crystal & case & functional & remark & result \\
\hline
(110)/(110) interface of body-centered cubic tantalum and CsCl-type NiAl & listed from the bottom up, matched at 6:4 surface cells, each crystal's close-packed rows turned from the last one's by 16° & RPBE & the same calculation in r2SCAN missed its lab check; an idealized interface & work of adhesion (between the lower Ta and the upper NiAl) 3.24 J/m² \\
the Ta-terminated rock-salt TaN(111) / Si-terminated fluorite CoSi2(111) junction & listed from the bottom up, matched at 13:9 surface cells, strained by up to 0.3%, each crystal's close-packed rows turned from the last one's by 14° & DFT-PBEsol & the same calculation in r2SCAN missed its lab check; an idealized interface & work of adhesion (between the lower TaN and the upper CoSi2) 4.17 J/m² \\
fcc Cu(001) / bcc W(001) junction & bottom-up sequence, lattice matching 8:5 (surface cells), largest strain 0.5%, in-plane rotation of close-packed rows 18° per successive crystal & DFT (r2SCAN) & this method missed its lab check; an idealized interface; it has moments that may be an artifact & work of adhesion (between the lower Cu and the upper W) 3.66 J/m² \\
C11b MoSi2(110) / C11b WSi2(110) junction & stacking listed from the bottom, up to 0.2% strain, close-packed rows aligned & DFT-PBEsol & the same calculation in r2SCAN missed its lab check; an idealized interface & work of adhesion (between the lower MoSi2 and the upper WSi2) 4.97 J/m² \\